Computed values

Y₄Rh₃Pt (P4/mmm, no. 123), under biaxial strain of +1% in the (110) plane
functional: DFT-PBEsol
remark: doubtful
ΔE vs. the undeformed cell: 1.623 meV/atom

TiMnRuAl (F-43m), spins up-up-down-down
functional: DFT-PBEsol
magnetic moment: 0.0 μB per atom

Zr3Ga4 (Immm), +1% biaxial strain in the (001) plane
functional: DFT-PBEsol
DOS within ~0.2 eV of EF: 0.479 states/eV per atom
ΔE vs. the undeformed cell: 2.547 meV/atom
mean in-plane stress σ∥ (positive = tensile): 2.426 GPa

Ba₂NiO₂F₂ (I4/mmm, no. 139)
functional: SevenNet-l3i5 (machine-learned potential)
B0: 75 GPa

K₄IrS₄ (C2/m, no. 12)
functional: MACE-MPA-0 (machine-learned potential)
remark: not the ground state
formation energy: -0.8 eV atom⁻¹

NbB2 (P6/mmm), on the lattice of WB2
functional: hybrid DFT (HSE06)
B0: 370 GPa

Rb₃CrH₆ (Fm3̄m, no. 225)
functional: hybrid DFT (HSE06)
B0: 22 GPa

Cs₄CuAuAs₂ (C2/m, no. 12)
functional: PET-OMAD-S (machine-learned potential)
V/N: 34 Å³ per atom